Computed values

VTaSe5 (space group Pm, No. 6) (at 1.5 GPa) was studied in revTPSS, where its computed VBM–CBM gap equals 0.0 eV.
Within GLLB-SC, rhombohedral barium titanate (space group R3m, No. 160) (+2% biaxial strain in the (0001) plane) is found to have a hole effective mass (harmonic mean over directions) of 1.592 m_e.
Within LDA, Sn8AuPd (space group C222, No. 21) (+3% uniaxial strain along [010]) is found to have a density of electronic states g(E) within roughly 0.2 eV on either side of the Fermi level of 0.395 states/eV per atom, a strain energy of 3.374 meV/atom and a tension-positive uniaxial stress of 1.598 GPa.
quadruple perovskite CaCu3Mn4O12 (space group Im-3) was studied in GGA-PBE, where its a-axis length equals 7.251 Å, its D_calc equals 5.596 g/cc and its mean nearest-neighbour distance equals 1.954 Å. In the lab, it shows a = 7.241 Å (cubic perovskite-like, X-ray diffraction).